Calculated properties

monoclinic Nb₃AsP₂ (Cm), Cm ordering, 50% unlike pairs
functional: PET-MAD-S 1.6 (machine-learned potential)
energy relative to the Cm ordering with 25% unlike pairs: 3.071 meV atom⁻¹

monoclinic TaNb₂P₃ (Cm), Cm ordering, 50% unlike pairs
functional: GGA-PBE
remark: doubtful: it includes the strain energy of another functional's geometry
energy relative to the Cm ordering with 25% unlike pairs: -0.251 meV atom⁻¹